{"compound": "Pb2ZrTiO6", "space_group": "Amm2", "method": "HSE06", "computed direct band gap [eV]": 3.523}